{"compound": "GeSn₂Se₂Te", "space_group": "P3m1, No. 156", "method": "PET-OMAD-S (machine-learned potential)", "second-order elastic constant C44 [GPa]": 31.20, "polycrystalline Poisson's ratio ν (Hill average)": 0.290, "polycrystalline longitudinal sound velocity [km s⁻¹]": 3.305, "speed of sound (shear waves, polycrystal) [km s⁻¹]": 1.796, "θD from elastic constants [K]": 200.6}
{"compound": "K2GeH6", "space_group": "Fm-3m", "method": "DFT (LDA)", "second-order elastic constant C44 [GPa]": 15.43, "polycrystalline Poisson's ratio ν (Hill average)": 0.267, "polycrystalline longitudinal sound velocity [km s⁻¹]": 4.222, "speed of sound (shear waves, polycrystal) [km s⁻¹]": 2.380, "θD from elastic constants [K]": 343.7}
{"compound": "AgInSnO₄", "space_group": "I-4, No. 82", "method": "DFT-PBEsol", "second-order elastic constant C44 [GPa]": 13.40, "polycrystalline Poisson's ratio ν (Hill average)": 0.432}
{"compound": "LiNaMoO₄", "space_group": "I-4, No. 82", "method": "SevenNet-0 (machine-learned potential)", "second-order elastic constant C44 [GPa]": 12.09, "polycrystalline Poisson's ratio ν (Hill average)": 0.354, "polycrystalline longitudinal sound velocity [km s⁻¹]": 3.813, "speed of sound (shear waves, polycrystal) [km s⁻¹]": 1.815, "θD from elastic constants [K]": 237.3}